Calculated properties

According to GGA-PBEsol, Nb2Ge [I4/mmm] has a lowest zone-centre optic mode frequency (negative when imaginary) of 183.0 1/cm.

According to rVV10, triclinic C10H4Cl5NO2S [P-1, no. 2] has a lowest zone-centre optic mode frequency (negative when imaginary) of 35.20 1/cm.

At the SevenNet-l3i5 (machine-learned potential) level, Na2BePbP2 [P3m1] shows a lowest zone-centre optic mode frequency (negative when imaginary) of 45.82 1/cm.

According to MACE-MPA-0 (machine-learned potential), orthorhombic ZrTiTa2Si4Ge4 [Pmm2, no. 25] has a lowest zone-centre optic mode frequency (negative when imaginary) of 89.24 1/cm.

At the Stillinger-Weber (force field) level, tetragonal CdHg4Se2Te3 [I-4m2, no. 119] shows a lowest zone-centre optic mode frequency (negative when imaginary) of 31.92 1/cm.

At the PET-OMAD-S (machine-learned potential) level, Cu3AgCd2Si2Se8 [C2] shows a lowest zone-centre optic mode frequency (negative when imaginary) of 32.16 1/cm.

According to GGA-PBEsol, rhombohedral NaScSn2O6 [R3, no. 146] has a lowest zone-centre optic mode frequency (negative when imaginary) of 152.7 1/cm, a direction-averaged optical dielectric constant of 4.415, a n_avg (long-wavelength limit, mean over directions) of 2.101 and a birefringence (ne − no) of -0.035.

At the GGA-PBEsol level, Pt10InPb [Pmmm] shows a lowest zone-centre optic mode frequency (negative when imaginary) of 38.20 1/cm.

According to revPBE0, K2UO4 [Cmmm] has a lowest zone-centre optic mode frequency (negative when imaginary) of 66.73 1/cm.

According to GGA-PBEsol, tetragonal Ca3Ag2Sn [P4/mmm, no. 123] has a lowest zone-centre optic mode frequency (negative when imaginary) of 63.95 1/cm.

At the MACE-MPA-0 (machine-learned potential) level, tetragonal CrRu4 [I4/m, no. 87] shows a lowest zone-centre optic mode frequency (negative when imaginary) of 135.2 1/cm.

According to r²SCAN+D3(BJ), rhombohedral CuN2 [R-3m, no. 166] has a lowest zone-centre optic mode frequency (negative when imaginary) of 341.9 1/cm.

According to HSEsol, cubic ordered Cd0.5Zn0.5Pd [Fm-3m, no. 225] has a lowest zone-centre optic mode frequency (negative when imaginary) of 127.4 1/cm.

According to PET-OMat-S (machine-learned potential), Cs2CdAsH [P21/m] has a lowest zone-centre optic mode frequency (negative when imaginary) of 29.86 1/cm.

According to GFN1-xTB (tight binding), tetragonal Rh8Au [I4/mmm, no. 139] has a lowest zone-centre optic mode frequency (negative when imaginary) of 90.04 1/cm.

At the MACE-MPA-0 (machine-learned potential) level, tetragonal Zn2SiTe4 [I-42m, no. 121] shows a lowest zone-centre optic mode frequency (negative when imaginary) of 54.64 1/cm.

At the r²SCAN+D3(BJ) level, triclinic C20H10N4S2 [P-1, no. 2] (pressure: 3 GPa) shows a lowest zone-centre optic mode frequency (negative when imaginary) of 32.89 1/cm.

At the r²SCAN+D3(BJ) level, C6H2B2Cl2O4 [P-1] (at 2 GPa) shows a lowest zone-centre optic mode frequency (negative when imaginary) of 78.95 1/cm.

At the r²SCAN+D3(BJ) level, monoclinic C2H6N4Se2 [P21/c, no. 14] shows a lowest zone-centre optic mode frequency (negative when imaginary) of 51.48 1/cm.

According to MACE-MPA-0 (machine-learned potential), tetragonal Sc4FeZn [P4/mmm, no. 123] has a lowest zone-centre optic mode frequency (negative when imaginary) of 72.15 1/cm.

According to MACE-MPA-0 (machine-learned potential), tetragonal Cu5Zn4In [P4/mmm, no. 123] has a lowest zone-centre optic mode frequency (negative when imaginary) of 50.90 1/cm.

According to PET-OMat-S (machine-learned potential), RhPt5Cu4 [P4/mmm] has a lowest zone-centre optic mode frequency (negative when imaginary) of 37.64 1/cm.

According to r²SCAN, tetragonal MnCoZn2 [I4/mmm, no. 139] has a lowest zone-centre optic mode frequency (negative when imaginary) of 173.1 1/cm.

According to PET-MAD-S 1.6+D3(BJ) (machine-learned potential), rhombohedral SrPbF6 (strontium hexafluoroplumbate(IV)) [R-3, no. 148] has a lowest zone-centre optic mode frequency (negative when imaginary) of 99.89 1/cm.

According to MACE-MPA-0 (machine-learned potential), Ge3SnS2Se2 [Pmm2] has a lowest zone-centre optic mode frequency (negative when imaginary) of -115.2 1/cm.

According to HSEsol, tetragonal Mg2HfPb [P4/mmm, no. 123] has a lowest zone-centre optic mode frequency (negative when imaginary) of 96.05 1/cm.

At the PET-MAD-S 1.6 (machine-learned potential) level, monoclinic WV2Ge2Si4 [C2/m, no. 12] shows a lowest zone-centre optic mode frequency (negative when imaginary) of 153.1 1/cm.

According to GGA-PBEsol, LiTcO4 [Cmcm] has a lowest zone-centre optic mode frequency (negative when imaginary) of 80.43 1/cm, a direction-averaged optical dielectric constant of 3.217, an absorption edge at α = 10 μm⁻¹ of 3.455 eV, a reflectance (589 nm) of 17.03 %, a n at 589 nm of 2.405 and an imaginary part of the refractive index at 589 nm of 0.000.

According to EAM (force field), Ni3Pd2Al [C2/m] has a lowest zone-centre optic mode frequency (negative when imaginary) of 90.09 1/cm.

According to PET-OMat-S (machine-learned potential), Sc6HfGeN [F-43m] has a lowest zone-centre optic mode frequency (negative when imaginary) of 58.61 1/cm.

At the PET-OMat-S (machine-learned potential) level, tetragonal Al5MoRh4 [P4/mmm, no. 123] shows a lowest zone-centre optic mode frequency (negative when imaginary) of 74.08 1/cm.

At the PET-OMat-S (machine-learned potential) level, trigonal Ni3PdAu4Bi8 [P-3m1, no. 164] shows a lowest zone-centre optic mode frequency (negative when imaginary) of 38.24 1/cm.